First-principles data

BaSi2(10-11) (#191) (slab thickness = 14.5 Å) was studied in OFR2, where its density of electronic states g(E) within roughly 0.2 eV on either side of the Fermi level equals 0.407 states/eV per atom.

Within DFT (LDA), beta-MoNi4(100) (slab thickness = 5.7 Å) (remark: doubtful: it includes the strain energy of another functional's geometry) is found to have a surface formation energy of 3.50 J/m^2.

Within DFT-PBEsol, a neutral Fe-on-Ru antisite (Fe_Ru) (site 3 of 3) in FeRu5Sc6 (#71) (periodic cell with 24 atoms) is found to have a density of electronic states g(E) within roughly 0.4 eV on either side of the Fermi level of 1.026 states/eV per atom, a near-EF spin polarization of -42.57 %, a total magnetization of the cell of 5.104 μB and a maximum site-projected spin moment of 1.750 μB.

Within DD-r2SCANH, Mo substituting for Zn in ZnTe (F-43m) (1 in 16) is found to have a calculated largest gap near EF of 1.663 eV and a calculated occupied-unoccupied gap of 1.663 eV. Experimentally, undoped ZnTe (zinc blende, F-43m) has a band gap of 2.25 eV.

Within N12, Co3Ni2 (R-3m) is found to have a net magnetization of 1.18 μB per atom. Experimentally, Co0.6Ni0.4 (alloy, Fm-3m) has a saturation moment per atom of 1.33 μB.

The neutral Ti self-interstitial (Ti_i) in BiTi3 (#5) (supercell size: 32 atoms, chemical potential limit: Ti-rich) was studied in MACE-MPA-0 (machine-learned potential), where its defect formation energy equals 1.18 eV.

Within DFT-r2SCAN, Al2CaO4(010) (#11) (slab thickness = 9.4 Å) is found to have a surface formation energy of 1.11 J/m^2.

Ir incorporated on the Ca sublattice (Ir_Ca) in lime (CaO) (1 of 16 replaced) was studied in DFT-PBEsol, where its total magnetization of the cell equals 1 μB.

Within DFT-r2SCAN, Ir4Rh2Co2Al7Ga (R-3m) (far pair) (remark: doubtful: the cell, or its vacuum, may be too small for this result) is found to have a defect–defect interaction energy (negative if attractive) of 0.007 eV.

W incorporated on the Mo sublattice (W_Mo) in HfMo4Sc (#216) (1 of 16 replaced) was studied in rev-vdW-DF2, where its density of electronic states g(E) within roughly 0.4 eV on either side of the Fermi level equals 0.827 states/eV per atom.

A neutral He interstitial (He_i) in Ga4PtRu2 (#139) (periodic cell with 28 atoms) was studied in r2SCAN-L, where its density of electronic states g(E) within roughly 0.4 eV on either side of the Fermi level equals 0.402 states/eV per atom.

OSr2Te (#63) was studied in DFT-r2SCAN, where its formation energy per atom equals -2.42 eV/atom.

Al2Ru3Ti (#65) was studied in DFT-PBEsol (remark: without LO-TO splitting), where its highest-frequency Γ mode without LO–TO splitting equals 344 cm⁻¹.

Within DFT-r2SCAN, AuPtW(110) (#129) (slab thickness = 9.8 Å) is found to have a density of electronic states g(E) within roughly 0.2 eV on either side of the Fermi level of 0.573 states/eV per atom.

Within SevenNet-l3i5 (machine-learned potential), ZnZr5 (#123) is found to have a VRH shear modulus G of 22.92 GPa, a Young's modulus E in the Hill approximation of 63.37 GPa, an elastic stiffness constant C11 of 117.2 GPa, an elastic stiffness constant C12 of 77.60 GPa, an elastic stiffness constant C13 of 82.10 GPa and an elastic stiffness constant C33 of 94.79 GPa.

Within DFT-r2SCAN, Ca2LiNaSn2Tl2 (#115) is found to have a density of 5.913 g/cm^3, a mean distance to the closest neighbouring atom of 3.224 angstrom, an average nearest-neighbor distance around Na (CN = 8) of 3.314 angstrom and an average nearest-neighbor distance around Li (CN = 8) of 3.198 angstrom.

A neutral Si vacancy (V_Si) (next to 3 Ge, 3 Mo, 2 Si and 2 Ta) in Ge4Mo3Si4Ta (#6) (periodic cell with 24 atoms) was studied in DFT-PBEsol, where its density of electronic states g(E) within roughly 0.4 eV on either side of the Fermi level equals 0.426 states/eV per atom.

Ti incorporated on the Sc sublattice (Ti_Sc) in a sheet of PS4Sc (1 of 6 replaced) was studied in HSEsol, where its electron affinity χ equals 4.22 eV.

Within DFT-HSE06, Cl incorporated on the O sublattice (Cl_O) (site 2 of 3) in alpha-BaO8P2Zr (#12) (1 of 32 replaced) is found to have a unit-cell edge length a of 8.942 angstrom, a lattice constant b of 5.261 angstrom, a lattice constant c of 8.009 angstrom, a mean nearest-neighbor distance dNN of the dopant site of 2.087 angstrom and a relative change in volume per atom of 3.123 %.

Within DFT-HSE06, Nb incorporated on the Ti sublattice (Nb_Ti) (next to 8 Ti and 4 Zn) in AuTi4Zn (#123) (1 of 16 replaced) is found to have a density of electronic states g(E) within roughly 0.4 eV on either side of the Fermi level of 0.489 states/eV per atom.

Within GW (G0W0 from r2SCAN), CuMoO8WY (#1) is found to have a calculated E_gap of 1.73 eV.

Sn3S4Se2 (C2/m) was studied in SevenNet-l3i5+D3(BJ) (machine-learned potential) (remark: without LO-TO splitting), where its highest-frequency Γ mode without LO–TO splitting equals 313 cm⁻¹.

Ag4Au3Sn2(100) (#12) (slab thickness = 8.9 Å) was studied in DFT-HSE06 (remark: doubtful: it includes the strain energy of another functional's geometry), where its surface formation energy equals 0.78 J/m^2.

As substituting for S (site 2 of 3) in Hf3Ta2S3Se7 (P3m1) (1 in 9) was studied in vdW-DF2, where its density of electronic states g(E) within roughly 0.4 eV on either side of the Fermi level equals 0.370 states/eV per atom.